gas-phase dissociative ionization e⁻ + PMe3 → PMe2 + CH3⁺ + 2 e⁻
functional: B2GP-PLYP-D3(BJ)//ωB97X-D3(BJ)
remark: not checked against measurements
thermochemical threshold energy at 0 K: 12.79 eV